First-principles data

TiMoS2Te2 [P-6m2]; r²SCAN+D3(BJ); cell length a 3.435 angstrom; c 12.87 angstrom
As1 Ba4 [I4/m], potassium-for-barium substitution, 1 out of 20; PBEsol; cell length a 10.76 angstrom; c 4.139 angstrom; average distance from the dopant site to its 4 nearest neighbors 3.730 angstrom; per-atom volume change ΔV/V0 0.570 %
As1 Cu2 O4 [I41/amd]; r2SCAN; cell length a 5.616 angstrom; c 10.12 angstrom
InAl5N4P2 [Cm], Fe substituting for Al (site 3 of 5), 1 in 15; PBEsol; cell length a 12.81 angstrom; unit cell dimension b 3.314 angstrom; c 8.224 angstrom; average distance from the dopant site to its 4 nearest neighbors 2.154 angstrom; per-atom volume change ΔV/V0 -0.620 %